Calculated properties

Crystal & Space group & Theory & Absolute value of eQV_zz/h at the ruthenium nucleus [MHz] & Highest Ru NQR frequency [MHz] & Vzz(Ge) [×10²¹ V/m²] & Asymmetry parameter η of the Ge EFG tensor & Absolute value of eQV_zz/h at the germanium nucleus [MHz] & Highest Ge NQR frequency [MHz] \\
\hline
HfRu4Zn2Ge & P4/mmm & r²SCAN & 23.2 & 6.74 & 1.84 & 0.00 & 8.73 & 1.46 \\